tetragonal KClF (#139) by RPA@r2SCAN → formation enthalpy -1.97 eV atom⁻¹
O1-nickel(IV) oxide (#164), +1.6% [11̄00] uniaxial strain, lateral dimensions fixed by rVV10 (remark: doubtful: it relaxed to a cell whose proportions differ from the given one's by over 8%) → energy relative to the unstrained structure 2.426 meV per atom, uniaxial stress σ (positive in tension) 5.183 GPa
trigonal Li₅Cd₄ (#164) by MACE-MPA-0 (machine-learned potential) → atomic volume 18.9 A^3/atom
CdSbAs (P3m1) by PBEsol → compression modulus 54 GPa
SrPbSn2O6 (Imm2) by SevenNet-0+D3(BJ) (machine-learned potential) → formation enthalpy -1.97 eV atom⁻¹
tetragonal SrRu₂GeAs (#107) by vdW-DF-cx → atomic volume 19.0 A^3/atom
monoclinic AgMnAlTe₃ (#8) by HSE06 (remark: not the ground state) → formation enthalpy -0.56 eV atom⁻¹
orthorhombic BaSrCdCl₆ (#44) by HSE06 → me* 0.69 m_0